First-principles data

| Compound | Method | Remark | Result |
|---|---|---|---|
| RhRu on amorphous HfO2 | DFT-r2SCAN | a learned potential made the glass; this method failed a lab check: effective work function on HfO₂ | eWF 4.508 eV |
| Rh(111) on MgF₂(101) (rutile type) | r2SCAN+rVV10 | - | equilibrium interfacial distance d0 2.36 Å |